Relaxed structures from a DFT study of the reaction WOCl4* + H* → WOCl3* + HCl* on Si-terminated tetragonal WSi2(112) precovered with 7.2 H per nm²

They can include metastable forms and reference structures, such as a clean host or a free molecule. Learned potentials proposed many of the starting structures, and made any amorphous part.

A slab (H9Si60W24), relaxed in rev-vdW-DF2 with the first 48 atoms held:
93
Lattice="12.8777 0 0 -3.2607 9.6582 0 0 0 25" pbc="T T F"
Si 3.079 3.092 6
Si 9.518 3.092 6
Si -0.154 6.311 6
Si 6.285 6.311 6
Si 3.051 9.531 6
Si 9.49 9.531 6
Si 5.51 2.3 6.67
Si 11.949 2.3 6.67
Si 2.276 5.519 6.67
Si 8.715 5.519 6.67
Si -0.957 8.739 6.67
Si 5.482 8.739 6.67
W 1.479 1.485 7.322
W 7.918 1.485 7.322
W 4.685 4.705 7.322
W 11.124 4.705 7.322
W 1.451 7.924 7.322
W 7.89 7.924 7.322
Si 3.887 0.671 7.973
Si 10.326 0.671 7.973
Si 0.654 3.89 7.973
Si 7.093 3.89 7.973
Si 3.86 7.109 7.973
Si 10.299 7.109 7.973
Si 3.085 3.098 8.643
Si 9.524 3.098 8.643
Si -0.148 6.317 8.643
Si 6.29 6.317 8.643
Si 3.057 9.537 8.643
Si 9.496 9.537 8.643
W 5.493 2.283 9.294
W 11.932 2.283 9.294
W 2.26 5.503 9.294
W 8.699 5.503 9.294
W -0.973 8.722 9.294
W 5.465 8.722 9.294
Si 1.462 1.468 9.946
Si 7.901 1.468 9.946
Si 4.668 4.688 9.946
Si 11.107 4.688 9.946
Si 1.435 7.907 9.946
Si 7.874 7.907 9.946
Si 3.893 0.676 10.616
Si 10.332 0.676 10.616
Si 0.66 3.896 10.616
Si 7.099 3.896 10.616
Si 3.866 7.115 10.616
Si 10.304 7.115 10.616
W 3.081 3.084 11.306
W 9.511 3.076 11.299
W -0.152 6.298 11.301
W 6.281 6.305 11.3
W 3.042 9.526 11.306
W 9.479 9.535 11.289
Si -0.986 8.753 11.834
Si 5.503 2.301 11.89
Si 11.935 2.29 11.891
Si 2.271 5.509 11.893
Si 8.698 5.516 11.883
Si 5.47 8.732 11.892
Si 11.123 4.659 12.732
Si 1.473 1.467 12.774
Si 7.919 1.459 12.76
Si 4.694 4.68 12.766
Si 1.47 7.878 12.758
Si 7.883 7.899 12.76
W 10.336 0.685 13.231
W 0.669 3.904 13.235
W 7.121 3.909 13.245
W 3.878 7.122 13.231
W 10.318 7.137 13.169
W 3.905 0.698 13.262
Si 3.103 3.041 13.898
Si 9.545 3.019 13.902
Si -0.14 6.199 13.915
Si 6.304 6.258 13.889
Si 3.075 9.47 13.888
Si 9.499 9.486 13.882
Si -0.675 8.49 14.245
Si 9.077 5.36 14.375
Si -0.677 2.119 14.51
Si 5.807 2.102 14.522
Si 2.562 5.326 14.514
Si 5.754 8.541 14.512
H 3.938 0.433 15.008
H 10.246 0.402 14.958
H 0.604 3.578 14.957
H 7.01 3.63 14.975
H 3.786 6.85 14.961
H 5.672 2.107 16.016
H 12.064 2.117 16.004
H 2.405 5.342 16.006
H 5.611 8.556 16.005
